| Compound | Case | Method | Remark | Intensity-weighted mean harmonic frequency [cm^-1] |
|---|---|---|---|---|
| hydroxylated α-cristobalite SiO₂(101) (single silanols, 4.9 OH/nm²) | band of the rock of CH3 bonded to N (mixed with the bend of CH bonded to two C and Hf; the 3rd highest in wavenumber of 3 such; 4 modes per cell) at the reacting site after the step O-H* + HfCp(NMe2)3 → O-Hf(C5H5)(NMe2)2* + HNMe2, simulation cell of 1.6 nm² | PBEsol | such values missed their lab check in r2SCAN+rVV10; the product may have lower forms | 1038 |